compound; system; functional; remark; site-projected s spin magnetisation (PAW sphere) [electrons]; p-orbital spin population in the atom's PAW sphere [electrons]; spin-up minus spin-down d occupation in the atom's PAW sphere [electrons]
low-density a-InGaZnO₄ model with ρ = 5.24 g·cm⁻³; "Ga atom (neighbours O at 1.82, 1.82 and 1.87 Å; nearest metal Ga at 2.77 Å; 1.57 Å from the defect) with the most spin in its sphere at an O vacancy (charge +1; the missing O was bonded to 2 Ga and 1 Zn; nearest metals Ga at 1.6 Å, Ga at 1.8 Å, Zn at 2.0 Å, Zn at 3.1 Å and Ga at 3.7 Å)"; HSE06 on r²SCAN geometries; "a learned potential made the glass; this form is never the stable one in HSE06"; 0.050; 0.093; 0.020